First-principles data

compound, symmetry, case, theory, remark, result
"aqueous conversion of [Hf(C2H3O2)2(OH)2(H2O)2] (pentagonal bipyramidal, singlet, ligand bound by 3 carboxyl O) to [Hf(C2H3O2)2(OH)2(H2O)3] (capped trigonal prismatic, singlet, ligand bound by 2 carboxyl O)", -, "balanced by liquid water; ligand, in any protonation state: acetate", ωB97M-V/SMD//B3LYP-D4 with 12 explicit outer waters and a learned potential's vibrations, not checked against measurements; unsure by about 10 kJ/mol, standard Gibbs energy change at 25 °C 16.0 kJ/mol
isolated Ru adatom on Ru(0001) with in-surface Cu at a concentration of 1/4 ML, -, -, RPBE, not checked against measurements; the added element's arrangement is assumed, hopping diffusion barrier in the easiest direction 1.271 eV
an isolated pair of neutral N and W atoms, -, "lowest electronic state found, relative to the separate atoms", scalar-relativistic r2SCAN, not checked against measurements, interaction energy (0.5 Å apart) 771.1 eV; interaction energy (0.6 Å apart) 424.3 eV; interaction energy (0.7 Å apart) 238.4 eV
"loss of one F atom from adsorbed SiH3F to the Ir(211) surface, leaving SiH3* and F*", -, -, RPBE//rev-vdW-DF2, "the path may rise further; it probably has a faster way to split; only an estimate, as no saddle converged; a reactant or product has no intact minimum; further bonds break past the saddle", energy of the transition state relative to the gas-phase reactant 0.45 eV
"Si(100)-(2×1), with one NH2 and one H on each dimer, and every NH2 on the same side of the row", -, "reaction NH2* + aniline → NHPh* + NH3 (surface group's replacement), 1.18 nm² cell", r2SCAN+rVV10, -, length of the new Si-N bond in the product 1.75 Å
amorphous In-Ga oxide (In:Ga = 1:5), -, "O vacancy (charge +1; the missing O was bonded to 3 Ga; nearest metals Ga at 1.7 Å, Ga at 2.7 Å, Ga at 2.7 Å, Ga at 3.2 Å and Ga at 3.3 Å)", LAK on r2SCAN geometries, not checked against measurements; a learned potential made the glass; this form is never the stable one in HSE06, "standard deviation of the whole ESR pattern from In, Ga and H hyperfine splittings 167.6 mT; standard deviation of the whole ESR pattern from In, Ga and H hyperfine splittings (without the nucleus that adds most) 22.0 mT; participation ratio of the spin (as a share of a cell of about 180 atoms) 0.020"
"Si0.5Ge0.5(100)-(2×1), with one H on each dimer atom", -, "F atom (in C5H3F6O2; bonded to C; one of 6 alike) of reacted hexafluoroacetylacetone (enol) (turned into C5H3F6O2 (with H from the slab, on Si)), coverage 0.82 per nm²", r2SCAN+rVV10, one random arrangement of the alloy; other products may be lower, bond length F-C 1.34 Å; height above the adsorbate-free surface's top heavy atom 4.6 Å
rutile GeO2, -, "v_Ge-H_i, charge state -3", r²SCAN, such values missed their lab check, "initial-state Ge 2p binding-energy shift from the perfect crystal (one atom 2.6 Å from the defect's centre) -1.09 eV; initial-state Ge 2p binding-energy shift from the perfect crystal (one atom 3.0 Å from the defect's centre, the lower in value of 2 sorts there) -1.53 eV; initial-state Ge 2p binding-energy shift from the perfect crystal (one atom 3.0 Å from the defect's centre, the higher in value of 2 sorts there) -0.69 eV; initial-state O 1s binding-energy shift from the perfect crystal (mean over 2 atoms 3.0 Å from the defect's centre) -0.80 eV; initial-state Ge 2p binding-energy shift from the perfect crystal (one atom 3.2 Å from the defect's centre) -1.08 eV; initial-state O 1s binding-energy shift from the perfect crystal (mean over 2 atoms 3.2 Å from the defect's centre) -0.86 eV"
clean (100) surface of copper, -, "butanethiol adsorbed, 1.01 nm² of surface per supercell", RPBE//r2SCAN+rVV10, not checked against measurements, molecular adsorption energy (negative if bound) 0.11 eV
gaseous TiI4⁺, -, "doublet, cation of: titanium tetraiodide", ωB97X-D3(BJ), -, shortest Ti-I distance (center to ligand) 2.439 Å; longest Ti-I distance (center to ligand) 2.555 Å; smallest I-Ti-I angle 78 degrees; largest I-Ti-I angle 115 degrees
gas-phase dissociation BF3(OH2)⁻ (in loosely held pieces) → BF2(OH2)⁻ (as loosely held pieces) + F, -, -, ωB97M-V//ωB97X-D3(BJ), not checked against measurements, dissociation energy at 0 K 5.86 eV
the reaction CH2OH* → CH2* + OH* on Ru/Si-terminated CsCl-type RuSi(110), -, -, RPBE//rev-vdW-DF2, -, activation barrier from the adsorbed reactant 0.34 eV
grain boundary diffusion of Se along the Σ5 (210)[001] symmetric tilt grain boundary in fcc Ag, -, -, RPBE, the same calculation in r2SCAN missed its lab check, energy of the substitutional Se above the most stable state of Se there 0.00 eV; energy of the Se interstitial or interstitialcy above the most stable state of Se there 0.27 eV
gas-phase reaction RuO4 + Si(OH)2(OSiH3)2 → RuO3(OSi(OH)(OSiH3)2)(OH), -, second reactant: a molecular model of a geminal silanol; surface modeled: silica, ωB97M-V//ωB97X-D3(BJ), -, Eckart tunneling factor at the highest transition state (100 °C) 1.7; Eckart tunneling factor at the highest transition state (200 °C) 1.4; Eckart tunneling factor at the highest transition state (300 °C) 1.3; Eckart tunneling factor at the highest transition state (400 °C) 1.2
rock-salt SnP, Fm-3m, structure optimized with r2SCAN, r2SCAN+SOC + Boltzmann transport with a constant mean free path, the same calculation in r2SCAN missed its lab check, apparent carrier density from the size of the mean Hall coefficient at 295 K 2.64 ×10²² cm⁻³; Hall mobility at 295 K per nm of mean free path 2.58 cm²/(V s)
the gas-phase dissociative ionization e⁻ + CHF2OCH3 → CH3OCHF + F⁺ + 2 e⁻, -, parent molecule: difluoromethyl methyl ether, r2SCAN-D4//ωB97X-D3(BJ), -, thermochemical threshold energy at 0 K 22.69 eV